mBEEF predicts that RhPdAs (P-62m) has a D(E) averaged from about 0.2 eV below to about 0.2 eV above E$_{F}$ of 0.253 states/eV per atom.